Calculated properties

At the r2SCAN meta-GGA level, Ti4PtIn [C2/m] shows an interband ε2 (0.5 eV) of 51, an interband ε2 (0.75 eV) of 46, an interband ε2 (1 eV) of 42, an interband ε2 (1.25 eV) of 36, an interband ε2 (1.5 eV) of 29 and an interband ε2 (2 eV) of 22.
At the r2SCAN meta-GGA level, Y₃Rh₃InSn₂ [Amm2, No. 38] shows an interband ε2 (3 eV) of 13 and an interband ε2 (5 eV) of 8.4.
At the r2SCAN meta-GGA level, Pd₃InSn₂ [P2₁/m, No. 11] shows an interband ε2 (0.5 eV) of 68, an interband ε2 (0.75 eV) of 42, an interband ε2 (1 eV) of 27, an interband ε2 (1.25 eV) of 21, an interband ε2 (1.5 eV) of 18 and an interband ε2 (2 eV) of 14.
According to r2SCAN meta-GGA, Ta₆NbGa [Pm3̄, No. 200] has an interband ε2 (0.5 eV) of 114, an interband ε2 (0.75 eV) of 104, an interband ε2 (1 eV) of 75, an interband ε2 (1.25 eV) of 49, an interband ε2 (1.5 eV) of 38 and an interband ε2 (2 eV) of 24.
At the r2SCAN meta-GGA level, Pd₄BiAs₃ [Imm2, No. 44] shows an interband ε2 (0.5 eV) of 80, an interband ε2 (0.75 eV) of 66, an interband ε2 (1 eV) of 58, an interband ε2 (1.25 eV) of 46, an interband ε2 (1.5 eV) of 33 and an interband ε2 (2 eV) of 23.
According to r2SCAN meta-GGA, Ni₅SnSb [P4/mmm, No. 123] has an interband ε2 (0.5 eV) of 54, an interband ε2 (0.75 eV) of 71, an interband ε2 (1 eV) of 60, an interband ε2 (1.25 eV) of 46, an interband ε2 (1.5 eV) of 28 and an interband ε2 (2 eV) of 15.
According to r2SCAN meta-GGA, La₂NiSiN [P2₁/m, No. 11] has an interband ε2 (0.5 eV) of 39, an interband ε2 (0.75 eV) of 32, an interband ε2 (1 eV) of 16, an interband ε2 (1.25 eV) of 11, an interband ε2 (1.5 eV) of 12 and an interband ε2 (2 eV) of 9.7.
According to r2SCAN meta-GGA, Mn₃AlC₂ [P6₃/mmc, No. 194] has an interband ε2 (3 eV) of 18 and an interband ε2 (5 eV) of 12.